Calculated properties

Task: estimate the PBE result for Mg4Pd3Bi in P4/mmm.
Answer: central 80% width of the occupied Pd d PDOS 2.15 eV

Task: estimate the r²SCAN+rVV10 result for Cs1 Pd2 Sb2 in C2/m.
Answer: central 80% width of the occupied Pd d PDOS 3.01 eV

Q: What does r²SCAN+rVV10 give for Mg2 Pd1 Sb1 in Fm3̄m?
A: The central 80% width of the occupied Pd d PDOS is 2.41 eV.